{"compound": "Al(CH3CH(CH2)CH3)3Cl* + RuCl(CO)3* → Al(CH3CH(CH2)CH3)2Cl* + Ru(CH3CH(CH2)CH3)Cl(CO)3* on the Al/Ru-terminated RuAl(110) surface", "method": "r2SCAN+rVV10//rev-vdW-DF2", "remark": "the same calculation in rev-vdW-DF2 missed its lab check; a much lower path may exist; the slab's lower magnetic state isn't used", "activation barrier from the separately adsorbed reactants [eV]": 2.17}
{"compound": "reaction Rh(MeCp)(chd)* + O* → Rh(cyclo[CH2CHCHCHCHCH])(MeCp)* + OH* on Rh(100)", "system": "chd: 1,3-cyclohexadiene", "method": "r2SCAN+rVV10//rev-vdW-DF2", "remark": "the same calculation in rev-vdW-DF2 missed its lab check; an adsorbed state has a lower form, perhaps behind a barrier; a lower minimum lies just before the saddle; the top lies below the separated reactants or products", "activation barrier from the separately adsorbed reactants [eV]": -0.74}
{"compound": "the reaction Si3H8* + I* → SiH3SiH2SiH2* + HI* on Mo/Si-terminated tetragonal MoSi2(110)", "method": "optB88-vdW//rev-vdW-DF2", "remark": "the same calculation in rev-vdW-DF2 missed its lab check; an adsorbate has partly split; the top lies below the separated reactants or products", "activation barrier from the separately adsorbed reactants [eV]": 1.13}
{"compound": "CHCCCHCHO* + O* → CHCCCHCO* + OH* on Ir(100)", "method": "r2SCAN+rVV10//rev-vdW-DF2", "remark": "the same calculation in rev-vdW-DF2 missed its lab check", "activation barrier from the separately adsorbed reactants [eV]": 1.13}
{"compound": "reaction RuCp2* + O* → Ru(cyclo[CCHCHCHCH])(Cp)* + OH* on Ru(10-15) precovered with 8.9 O per nm²", "system": "slab area 1.69 × 10⁻¹⁴ cm² per cell", "method": "RPBE//rev-vdW-DF2", "remark": "the layer rearranges into a higher form than its reference, and a lower one may exist; an adsorbate's ring lies on the surface, and has nearly left its metal; the layer rearranges into a lower form than its reference; the layer has a lower arrangement that the search missed; the barrier may be far too high, as the path may not begin at the reactant's lowest pose; the search may have missed a lower arrangement of the layer", "activation barrier from the separately adsorbed reactants [eV]": 1.03}
{"compound": "elementary step Si3H8(ads) + Cl(ads) → SiH3SiH2SiH2(ads) + HCl(ads) on C54-TiSi2(131) (Si/Ti termination, axes a < b < c)", "method": "RPBE//rev-vdW-DF2", "remark": "close to its periodic image, so may depend on the cell's size; a reactant or product has no intact minimum", "activation barrier from the separately adsorbed reactants [eV]": 2.21}
{"compound": "elementary step Si2H6* + I* → SiH3SiH2* + HI* on TiSi(210) with Si termination (b < c < a setting)", "method": "rev-vdW-DF2", "remark": "this method missed its lab check; an adsorbate has partly split; only an estimate, as no saddle converged", "activation barrier from the separately adsorbed reactants [eV]": 1.38}
{"compound": "the reaction Al(C2H5)3I* + Cu* → Al(C2H5)2I* + Cu(C2H5)* on Al/Cu-terminated θ-CuAl2(101)", "method": "rev-vdW-DF2", "remark": "this method missed its lab check; a lower path, on which other bonds change too, may exist; only an estimate, as no saddle converged", "activation barrier from the separately adsorbed reactants [eV]": 0.55}
{"compound": "surface step ScBr3* + H* → ScBr2* + HBr* on the Al/Sc-terminated Al3Sc(111) surface at a preadsorbed H coverage of 10.3 nm⁻²", "system": "slab area 1.16 × 10⁻¹⁴ cm² per cell", "method": "RPBE//rev-vdW-DF2", "remark": "the layer rearranges into a higher form than its reference, and a lower one may exist; the path's real top is probably higher; only an estimate, as no saddle converged", "activation barrier from the separately adsorbed reactants [eV]": 2.10}
{"compound": "reaction MoO2(acac)2* + O* → MoO2(acac)* + CH3C(O)2CHC(CH3)O* on Mo(321)", "system": "acac: acetylacetonate", "method": "RPBE//rev-vdW-DF2", "remark": "a lower path, on which other bonds change too, may exist; the barrier may be far too high, as the path may not begin at the reactant's lowest pose; only an estimate, as no saddle converged", "activation barrier from the separately adsorbed reactants [eV]": 2.31}
{"compound": "the reaction Al(C2H5)3* + ZrCpCl3* → Al(C2H5)3Cl* + ZrCpCl2* on Al-terminated D023-ZrAl3(110)", "method": "rev-vdW-DF2", "remark": "this method missed its lab check", "activation barrier from the separately adsorbed reactants [eV]": 0.78}
{"compound": "reaction TiF4* + Al* → TiF3* + AlF* on Al-terminated γ-TiAl(110) precovered with 17.5 Al per nm²", "system": "slab area 1.37 × 10⁻¹⁴ cm² per cell", "method": "RPBE//rev-vdW-DF2", "remark": "the barrier may be too low, as DFT didn't follow the whole path", "activation barrier from the separately adsorbed reactants [eV]": 0.71}
{"compound": "the reaction Ni(tmeda)Cl2* + AlH3* → Ni(tmeda)Cl* + AlH3Cl* on Al-terminated Ni2Al3(10-11)", "system": "tmeda: tetramethylethylenediamine", "method": "rev-vdW-DF2", "remark": "this method missed its lab check; an earlier saddle may be higher", "activation barrier from the separately adsorbed reactants [eV]": 0.62}
{"compound": "reaction HfCp2(NH)Cl* + H* → HfCp2(NH)* + HCl* on Hf/N-terminated HfN(100)", "method": "optB88-vdW//rev-vdW-DF2", "remark": "the same calculation in rev-vdW-DF2 missed its lab check; the barrier may be far too high, as the path may not begin at the reactant's lowest pose; the path's real top is probably higher; probably too high; only an estimate, as no saddle converged; a reactant or product has no intact minimum", "activation barrier from the separately adsorbed reactants [eV]": 3.70}
{"compound": "Al(C2H5)* + H* → Al* + C2H6* on the Al-terminated NiAl(100) surface", "method": "RPBE//rev-vdW-DF2", "activation barrier from the separately adsorbed reactants [eV]": 1.88}
{"compound": "reaction NiCl2* + SiH3* → NiCl* + SiH3Cl* on Ni/Si-terminated NiSi(010) (axes b < a < c)", "method": "RPBE//rev-vdW-DF2", "remark": "a pose with a barely broken bond is lower", "activation barrier from the separately adsorbed reactants [eV]": 0.48}
{"compound": "Pt(CH3)F5* + H* → PtF5* + CH4* on Pt(111)", "method": "rev-vdW-DF2", "remark": "this method missed its lab check; the saddle is only one stage's, and another may be higher; DFT didn't follow the whole path", "activation barrier from the separately adsorbed reactants [eV]": 1.82}